{"formula": "Ge4SSe2Te", "sg": "Pm", "xc": "rVV10", "lattice parameter a [Å]": 4.604, "lattice constant b [Å]": 3.964, "lattice parameter c [Å]": 11.25}